Computed values

Compound  System  Method  Result
adsorbate-free W(110) surface  ordered monolayer of the sulfonic acid C4H10O3S (R-SO3H → RSO3* + ½ H2, R = butyl), 3.54 molecules per nm², 1 per cell  rev-vdW-DF2  tail gauche bond count 0 per cell; mean number of adsorbate–substrate bonds 3 per molecule; average O(molecule)–W(surface) bond distance 2.26 Å
adsorbate-free Co(0001) surface  ordered monolayer of the amine C8H19N (R-NH2 → RNH2*, R = octyl), 3.81 molecules per nm², 1 per cell  rev-vdW-DF2  tail gauche bond count 0 per cell; mean number of adsorbate–substrate bonds 1 per molecule; d(N_mol–Co_surf) 2.12 Å
Si(100)-(2×1), with one H on each dimer atom  ordered monolayer of the alkyne C6H10 (Si-H* + R-C≡CH → Si-CH=CHR*, R = butyl), 3.38 molecules per nm², 2 per cell  rev-vdW-DF2  tail gauche bond count 0 per cell; mean number of adsorbate–substrate bonds 1 per molecule; average C(molecule)–Si(surface) bond distance 1.87 Å
bare Ru(0001)  ordered monolayer of the phosphonic acid C8H19O3P (R-PO(OH)2 → RPO3* + H2, R = octyl), 3.17 molecules per nm², 1 per cell  rev-vdW-DF2  tail gauche bond count 0 per cell; mean number of adsorbate–substrate bonds 3 per molecule; average O(molecule)–Ru(surface) bond distance 2.06 Å